Q: What does r2SCAN meta-GGA give for Te on Si's site next to a vacancy of Si in 4H-SiC (P63mc) (in the lowest form on its migration path) (remark: a rival form or path lies close; the supercell may bias an open shell's anisotropy; not checked against measurements)?
A: The P<sub>min</sub> (q = +1, E<sub>F</sub> at VBM), lowest principal value of the elastic dipole tensor P<sub>ij</sub> (P > 0 for expansion) is -16.3 eV, the middle principal elastic dipole moment at charge +1, Fermi level at VBM (sign convention: positive expands the crystal) is 2.1 eV and the largest eigenvalue of the defect force-dipole tensor at charge +1, with the Fermi level at the valence band edge (positive when the defect expands the lattice) is 12.9 eV.

Task: estimate the PBE0-D3(BJ)//ωB97X-D3(BJ) result for gaseous BMe2(OCH2CF3) (name: dimethyl(2,2,2-trifluoroethoxy)borane) (remark: not checked against measurements).
Answer: VIE 10.59 eV and adiabatic ionization energy 9.74 eV

Q: What does rev-vdW-DF2 with HSE06 band edges give for a substitutional B impurity at the O site in bixbyite Dy<sub>2</sub>O<sub>3</sub> (each chemical potential set to the energy per atom of the pure element) (remark: the guest's 4f shell is frozen; not checked against measurements)?
A: The formation energy (E<sub>F</sub> = E<sub>g</sub>/2) is 5.90 eV and the most stable charge state with the Fermi level at midgap is 3 e.

Q: What does LAK on r2SCAN geometries give for an O atom (bonded to 2 In, 1 Ga and 1 Zn at 1.98 to 2.26 Å) in amorphous InGaZnO<sub>4</sub> quenched at 3 K/ps (defect-free, melt-quenched sample 4) (remark: such values missed their lab check; a learned potential made the glass)?
A: The ¹⁷O quadrupole coupling C_Q (eQV_zz/h) is 2.66 MHz.

Task: estimate the PBEsol on r2SCAN geometries result for Rh on Ta's site in amorphous TaN (mean over sites) (remark: not checked against measurements; a learned potential made the glass).
Answer: formation energy of the substitutional atom, bulk Rh and Ta references 2.20 eV

Task: estimate the r2SCAN meta-GGA result for the asymmetric 45.0° tilt grain boundary about [110], (-2 2 7)/(-5 5 3) in bcc Mo.
Answer: largest void radius, taken to atomic centers with no atomic radius subtracted 2.16 Å

Task: estimate the ωB97X-D3(BJ) result for Si(CH<sub>3</sub>)<sub>4</sub> + SiH<sub>2</sub> → CH<sub>3</sub>SiH<sub>2</sub>Si(CH<sub>3</sub>)<sub>2</sub>CH<sub>3</sub> (insertion, gas phase).
Answer: R_Si–C (reacting bond in reactant 1) 1.88 Å, Mayer bond order of the reacting Si-C bond in the first reactant 1.12 and q(Si) (Hirshfeld, reactant 1) 0.39 e

Task: estimate the PBEsol + Boltzmann transport with a constant mean free path result for Sc<sub>3</sub>RuC<sub>4</sub> (No. 12) (r2SCAN-relaxed structure, b < c < a) (remark: the same calculation in r2SCAN missed its lab check; the mean Hall coefficient's sign depends on the scattering that is assumed; so anisotropic that a polycrystal's value can lie far from the mean).
Answer: low-field ordinary Hall constant at 295 K, averaged over field directions (positive if hole-like) -1.99 ×10⁻¹⁰ m³/C

Task: estimate the transition-state theory on ωB97M-V//r2SCAN+rVV10 result for the reaction PH3(g) + H* → PH2* + H2(g) (exchange with a surface group; the two bonds swap partners) at a surface Si atom on H-passivated Si(001)-(2×1) with −1.5% biaxial in-plane strain (2.29 nm² simulation cell) (remark: not checked against measurements).
Answer: lg(r/s⁻¹) per free surface site, gas → TS, 1 Torr, 400 °C -14.5, lg(r/s⁻¹) per free surface site, gas → TS, 1 Torr, 600 °C -10.4, lg(r/s⁻¹) per free surface site, gas → TS, 1 Torr, 800 °C -7.8, lg(r/s⁻¹) per free surface site, gas → TS, 1 Torr, 1000 °C -6.0 and lg(k/s⁻¹), adsorbed state → TS, at 400 °C -6.7

Q: What does LAK on r2SCAN geometries give for a Zn atom (bonded to 5 O; 3.83 Å from the defect) at an O vacancy holding one H (charge +1; as H on metal; the missing O was bonded to 2 Ga and 2 Zn; nearest metals Ga at 1.9 Å, Zn at 2.1 Å, Zn at 2.5 Å, Ga at 3.0 Å and Zn at 3.1 Å) in amorphous In-Ga-Zn-O (In:Ga:Zn = 1:3:6) (remark: such values missed their lab check; a learned potential made the glass)?
A: The QCC C_Q for Zn-67 is -24.9 MHz.

Q: What does PBEsol ΔSCF on r2SCAN+rVV10 geometries give for a surface Hf atom (bonded to 6 O, and to F of the adsorbate; 3.8 Å below the adsorbate-free surface's top heavy atom) beside intact adsorbed HfF4 on amorphous HfO<sub>2</sub> surface with OH at an areal density of 6.7 nm⁻² (adsorbed at an areal density of 0.84/nm²) (remark: its lab check passed, but had no case like this; one small patch, and a learned potential made the glass; its calibration, in a metal, may not carry over; less sure for a transition metal in a compound)?
A: The Hf 4f7/2 binding energy (referenced to the vacuum level of the adsorbate-free surface, calibrated to one measured line) is 20.14 eV.

Task: estimate the r2SCAN + SOC result for La<sub>5</sub>Pb<sub>3</sub>P (No. 193) (relaxed using the r2SCAN functional) (remark: its Fermi surface is small, so slight doping could change this greatly).
Answer: a-axis ρ₀λ figure of merit in the constant-mean-free-path approximation 417 ×10⁻¹⁶ Ω m², ρλ along the c axis at constant λ 344 ×10⁻¹⁶ Ω m² and ρλ product (constant mean free path, from the direction-averaged conductivity) 389 ×10⁻¹⁶ Ω m²